With r²SCAN, we obtain for Rh4CuAl3 (space group R-3m) a length of lattice vector a of 4.194 Å and a cell parameter along the c axis of 20.58 Å.
Calculations on a Rh-for-Ag substitution (Rh_{Ag}) in chalcopyrite silver gallium selenide (space group I-42d) (site fraction 1/8) with r²SCAN yield a length of lattice vector a of 6.036 Å, a cell parameter along the c axis of 10.76 Å, a mean distance between the dopant and its 4 nearest neighbours of 2.451 Å and an atomic volume change ΔΩ/Ω0 of -1.517 %.
With r²SCAN, we obtain for In2Ga3Al3P8 (space group Pm) a length of lattice vector a of 6.834 Å, a lattice parameter b of 3.938 Å and a cell parameter along the c axis of 13.07 Å.
Calculations on a Ga-for-Hf substitution (Ga_{Hf}) in 1T-hafnium disulfide (site fraction 1/9) with r2SCAN+D3(BJ) yield a length of lattice vector a of 3.625 Å, a cell parameter along the c axis of 5.754 Å, a mean distance between the dopant and its 6 nearest neighbours of 2.487 Å and an atomic volume change ΔΩ/Ω0 of -2.373 %.
With r²SCAN, we obtain for Sc2As (space group P4/nmm) a length of lattice vector a of 3.988 Å, a cell parameter along the c axis of 7.473 Å, a ρ_calc of 4.607 g/cc, an average nearest-neighbor distance ⟨dNN⟩ of 2.777 Å and a shortest interatomic distance d_min of 2.756 Å.
With r²SCAN, we obtain for a Sn-for-Sb substitution (Sn_{Sb}) in Hf4SbAs2P (space group P-6m2) (site fraction 1/4) a length of lattice vector a of 3.804 Å, a cell parameter along the c axis of 12.96 Å, a mean distance between the dopant and its 6 nearest neighbours of 2.909 Å and an atomic volume change ΔΩ/Ω0 of 0.115 %.
With r²SCAN, we obtain for a B-for-C substitution (B_{C}) in RbCuC2 (space group P42/mmc) (site fraction 1/16) a length of lattice vector a of 4.917 Å, a cell parameter along the c axis of 8.335 Å, an average distance from the dopant site to its nearest neighbor of 1.386 Å and an atomic volume change ΔΩ/Ω0 of 1.035 %.
Calculations on Sc2GeO5 (space group C2/c) with HSE yield a length of lattice vector a of 10.91 Å, a lattice parameter b of 10.48 Å and a cell parameter along the c axis of 10.65 Å.
Calculations on TiRhAs (space group P-62m) with r²SCAN yield a length of lattice vector a of 6.467 Å, a cell parameter along the c axis of 3.730 Å, a ρ_calc of 8.322 g/cc, an average nearest-neighbor distance ⟨dNN⟩ of 2.513 Å and a shortest interatomic distance d_min of 2.429 Å.
With r²SCAN, we obtain for Ba4Mg3 (space group I4/mmm) a length of lattice vector a of 4.267 Å and a cell parameter along the c axis of 35.31 Å.
Calculations on Pt2Ag (space group P-3m1) with r²SCAN yield a length of lattice vector a of 2.769 Å, a cell parameter along the c axis of 7.121 Å, a ρ_calc of 17.49 g/cc, an average nearest-neighbor distance ⟨dNN⟩ of 2.769 Å and a shortest interatomic distance d_min of 2.769 Å.
Calculations on Mn substituting for Nb in Hf2Ta3Nb2C7 (space group R-3m) (16.7% Mn) with r²SCAN yield a length of lattice vector a of 3.186 Å, a cell parameter along the c axis of 54.61 Å, a mean distance between the dopant and its 6 nearest neighbours of 2.197 Å and an atomic volume change ΔΩ/Ω0 of -0.631 %.
Calculations on a Re-for-Ti substitution (Re_{Ti}) (site 2 of 2) in D024 TiPd3 (space group P63/mmc) (site fraction 1/12) with r²SCAN yield a length of lattice vector a of 5.515 Å, a cell parameter along the c axis of 8.985 Å, a mean distance between the dopant and its 12 nearest neighbours of 2.772 Å and an atomic volume change ΔΩ/Ω0 of 0.233 %.
With r²SCAN, we obtain for a Se-for-S substitution (Se_{S}) (3-fold site) in cubic Mo4GaS8 (Se doping level: 12.5%) a length of lattice vector a of 9.823 Å, a mean distance between the dopant and its 3 nearest neighbours of 2.456 Å and an atomic volume change ΔΩ/Ω0 of 1.264 %.
With r2SCAN+rVV10, we obtain for HfPd3Te7Se (space group P3m1) a length of lattice vector a of 3.988 Å and a cell parameter along the c axis of 22.48 Å.
With r²SCAN, we obtain for a Ga-for-In substitution (Ga_{In}) in Mg2TiRh4In (space group P4/mmm) (site fraction 1/4) a length of lattice vector a of 4.355 Å, a cell parameter along the c axis of 6.245 Å, a mean distance between the dopant and its 14 nearest neighbours of 2.841 Å and an atomic volume change ΔΩ/Ω0 of -1.405 %.